DFT results

compound; space group; method; lowest optical phonon at the zone centre (negative if imaginary) [cm⁻¹]
AuCu2GaSc4; R-3m, No. 166; MACE-MPA-0 (machine-learned potential); 51.23